{"compound": "amorphous HfO2 with 6.7 OH per nm²", "system": "reaction [C4H9S]* + HfCpCl3 → Cl* + [C4H9S]Hf(C5H5)Cl2 (HfCpCl3 = trichloro(cyclopentadienyl)hafnium) at a full inhibitor layer of butanethiol (bound by BuSH + OH* → C4H9S* + H2O; 3.3 per nm²), 1.19 nm² cell", "method": "ωB97M-V//r²SCAN+rVV10", "remark": "not checked against measurements; in the adsorbed product the ligand only bridges to the surface; one patch of a glass that a learned potential made", "reaction energy (from the separated reactants to the adsorbed products) [eV]": -0.85}